Simulation summary

At the r²SCAN with semicore states level, an In atom (bonded to 5 O at 2.05 to 2.23 Å) in amorphous InGaZnO$_4$ (a-InGaZnO$_4$) (defect-free, quenched sample 3) (remark: such values missed their lab check, which had only other elements; a learned potential made the glass) shows a ¹¹⁵In quadrupolar coupling constant C_Q of 340 MHz.